Q: What does DFT-PBEsol give for SrCr2O5 (P21/m)?
A: The V/N is 12.6 A^3/atom.